intermetallic Sr2CaZn3 (P4/mmm) by r2SCAN meta-GGA -> ε2^inter(0.5 eV) 72, ε2^inter(0.75 eV) 35, ε2^inter(1 eV) 15, ε2^inter(1.25 eV) 8.7, ε2^inter(1.5 eV) 7.1, ε2^inter(2 eV) 11